Simulation summary

Formula & Symmetry & System & Method & Result \\
\hline
Sc5Si2Sb & Fmmm & Ta substituting for Sc (4-fold site), 1 in 20 & r2SCAN meta-GGA & lattice constant a 10.09 Å; lattice constant b 10.09 Å; lattice constant c 12.91 Å; mean distance from the doped site to its 4 nearest neighbours 2.739 Å; change in volume per atom -1.276 % \\
W2TiMoTe8 & Pmm2 & - & r2SCAN+rVV10 & lattice constant a 3.574 Å; lattice constant b 14.04 Å; lattice constant c 6.233 Å \\
Al2NP & R3m & O-on-P substitution, substituted fraction x = 1/7 & r2SCAN+D3(BJ) & lattice constant a 3.369 Å; lattice constant c 17.52 Å; mean distance from the doped site to its 4 nearest neighbours 2.070 Å; change in volume per atom -3.307 % \\
TaNi3 & Pm-3n & Fe-on-Ni substitution, substituted fraction x = 1/24 & r2SCAN meta-GGA & lattice constant a 4.618 Å; mean distance from the doped site to its 14 nearest neighbours 2.679 Å; change in volume per atom 0.538 % \\
Ba6PdN & R-3 & As substituting for N, 1 in 4 & r2SCAN meta-GGA & lattice constant a 7.654 Å; lattice constant c 22.05 Å; mean distance from the doped site to its 6 nearest neighbours 3.219 Å; change in volume per atom 4.643 % \\
CrHfAs2 & P-3m1 & Zr-on-Hf substitution, substituted fraction x = 1/8 & r2SCAN meta-GGA & lattice constant a 3.710 Å; lattice constant c 6.218 Å; mean distance from the doped site to its 8 nearest neighbours 2.834 Å; change in volume per atom 0.220 % \\
TiHfCN & Pmm2 & Sn-on-Ti substitution (next to 2 C and 4 N), substituted fraction x = 1/8 & r2SCAN meta-GGA & lattice constant a 3.170 Å; lattice constant b 4.465 Å; lattice constant c 6.358 Å; mean distance from the doped site to its 6 nearest neighbours 2.257 Å; change in volume per atom 1.757 % \\
Hf5TiNbN7 & R3m & - & r2SCAN meta-GGA & lattice constant a 3.167 Å; lattice constant c 54.16 Å \\